DFT results

formula & space group & functional & result \\
\hline
C10H20Cl2N4Pd & P21/c & r2SCAN+rVV10 & electron effective mass 40.00 m_e \\
monoclinic InCuMg$_{3}$ & C2/m & DFT (r2SCAN) & width of the hyperbolic frequency range 0.00 eV; average interband ε₂ between 800 and 2500 nm 39 \\